Mg2Cd3S4Se [R3m] was studied in SevenNet-0 (machine-learned potential), where its lowest optical phonon at the zone centre (negative if imaginary) equals 23.75 cm⁻¹. ordered Ge0.5Sn2.5N4 [I-4] was studied in PET-MAD-S 1.6 (machine-learned potential), where its lowest optical phonon at the zone centre (negative if imaginary) equals 84.84 cm⁻¹. Within MACE-MPA-0 (machine-learned potential), AgGaO2 (silver gallate) [P3m1] is found to have a lowest optical phonon at the zone centre (negative if imaginary) of 13.70 cm⁻¹. Within GFN1-xTB (tight binding), ordered Sn0.3Si0.7 [R3m] is found to have a lowest optical phonon at the zone centre (negative if imaginary) of 30.30 cm⁻¹. Within GGA-PBE, rutile magnesium difluoride (under uniaxial strain of +0.8% in the [110] direction) is found to have a lowest optical phonon at the zone centre (negative if imaginary) of 93.49 cm⁻¹, a mean electronic relative permittivity of 1.970 and a long-wavelength refractive index (mean over directions) of 1.403. In experiments on unstrained MgF2 (P42/mnm), the refractive index is 1.389 (polycrystal, at 587.6 nm). In experiments on unstrained MgF2 (rutile, P42/mnm), the electronic permittivity is 1.9. Within GGA-PBEsol, CuPt-ordered Ga0.5Al0.5As (under uniaxial strain of +2.4% in the [0001] direction) is found to have a lowest optical phonon at the zone centre (negative if imaginary) of 65.67 cm⁻¹. A freestanding sheet of Bi2S3 (bismuth trisulfide) (cell parameters taken from Bi2Se3) was studied in PET-OMat-S (machine-learned potential), where its lowest optical phonon at the zone centre (negative if imaginary) equals 35.08 cm⁻¹. Within r2SCAN meta-GGA, ordered In0.5Al0.5Sb [R3m] (under +6.75% shear between [1-100] and [0001]) is found to have a lowest optical phonon at the zone centre (negative if imaginary) of 41.53 cm⁻¹. Co3In2Te2 [R-3m] was studied in PET-OMat-S (machine-learned potential), where its lowest optical phonon at the zone centre (negative if imaginary) equals -25.65 cm⁻¹. Within rev-vdW-DF2, SbI3 (antimony(III) iodide) [P63] is found to have a lowest optical phonon at the zone centre (negative if imaginary) of 36.36 cm⁻¹. Sr2AsF [P4/mmm] (biaxially strained by -1% in the (001) plane) was studied in SevenNet-l3i5 (machine-learned potential), where its lowest optical phonon at the zone centre (negative if imaginary) equals 35.45 cm⁻¹. Within Stillinger-Weber (force field), a freestanding sheet of ordered W0.5Mo0.5Te2 (biaxial strain ε∥ = +2.4%) is found to have a lowest optical phonon at the zone centre (negative if imaginary) of 87.12 cm⁻¹. Within SevenNet-l3i5 (machine-learned potential), MnFe2Pd4Pt5 [Pmm2] is found to have a lowest optical phonon at the zone centre (negative if imaginary) of 64.05 cm⁻¹. Within PBE+D3(BJ), a freestanding sheet of Sb2SSeTe (biaxial strain ε∥ = +3%) is found to have a lowest optical phonon at the zone centre (negative if imaginary) of 42.68 cm⁻¹. Within r2SCAN meta-GGA, hcp ruthenium metal is found to have a lowest optical phonon at the zone centre (negative if imaginary) of 192.2 cm⁻¹. MoSTe [R3m] (+2% uniaxial strain along [1-100]) was studied in PET-OMat-S+D3(BJ) (machine-learned potential), where its lowest optical phonon at the zone centre (negative if imaginary) equals 164.6 cm⁻¹. Within PBE+D3, PbGeC2 [P-4m2] (under uniaxial strain of +2% in the [110] direction) is found to have a lowest optical phonon at the zone centre (negative if imaginary) of 139.8 cm⁻¹. Ca2ZnN2 [I4/mmm] (biaxially strained by +0.8% in the (001) plane) was studied in GGA-PBEsol, where its lowest optical phonon at the zone centre (negative if imaginary) equals 158.6 cm⁻¹. Within MACE-MPA-0+D3(BJ) (machine-learned potential), BaSc2TiO6 [Imm2] is found to have a lowest optical phonon at the zone centre (negative if imaginary) of 112.6 cm⁻¹. CsTlF2 [P4/mmm] was studied in GGA-PBEsol, where its lowest optical phonon at the zone centre (negative if imaginary) equals -136.7 cm⁻¹, its mean electronic relative permittivity equals 3.252, its long-wavelength refractive index (mean over directions) equals 1.803 and its birefringence (extraordinary less ordinary index) equals -0.005. Within SevenNet-l3i5 (machine-learned potential), Ba2ZrHfO6 [Fm-3m] (cell parameters taken from Ba2ZrTiO6) is found to have a lowest optical phonon at the zone centre (negative if imaginary) of -53.50 cm⁻¹. Within GFN1-xTB (tight binding), ordered Al0.75In0.25As [P-43m] (cell parameters taken from InGa3As4) is found to have a lowest optical phonon at the zone centre (negative if imaginary) of 35.85 cm⁻¹. Ag2AlGaSe4 [I-4] was studied in r2SCAN meta-GGA, where its lowest optical phonon at the zone centre (negative if imaginary) equals 26.34 cm⁻¹. MnZnOS [P3m1] (under uniaxial strain of -1.5% in the [0001] direction) was studied in SevenNet-l3i5 (machine-learned potential), where its lowest optical phonon at the zone centre (negative if imaginary) equals 78.28 cm⁻¹. GaAl2B3Sb6 [P3m1] was studied in MACE-MPA-0 (machine-learned potential), where its lowest optical phonon at the zone centre (negative if imaginary) equals 32.34 cm⁻¹. Within DFT-LDA, Ge2SiC [P-6m2] is found to have a lowest optical phonon at the zone centre (negative if imaginary) of -207.2 cm⁻¹. YTaO4 (yttrium orthotantalate) [Cmmm] was studied in MACE-MPA-0 (machine-learned potential), where its lowest optical phonon at the zone centre (negative if imaginary) equals -112.3 cm⁻¹. Within SevenNet-l3i5 (machine-learned potential), Pb2ZrTiO6 [Fm-3m] is found to have a lowest optical phonon at the zone centre (negative if imaginary) of -140.0 cm⁻¹. Within DFT-LDA, Cd3SeTe2 [P3m1] (at 4.5 GPa) is found to have a lowest optical phonon at the zone centre (negative if imaginary) of 14.55 cm⁻¹. WO3 (tungstic oxide) [Pm-3m] (biaxially strained by +2% in the (001) plane) was studied in GGA-PBE, where its lowest optical phonon at the zone centre (negative if imaginary) equals -387.0 cm⁻¹. Si2GeN4 [P21/m] (under uniaxial strain of -2% in the [010] direction) was studied in PET-OMAD-S+D3(BJ) (machine-learned potential), where its lowest optical phonon at the zone centre (negative if imaginary) equals 128.7 cm⁻¹. Within GGA-PBEsol, WC-type niobium mononitride [P-6m2] (cell parameters taken from WN) is found to have a lowest optical phonon at the zone centre (negative if imaginary) of 562.7 cm⁻¹.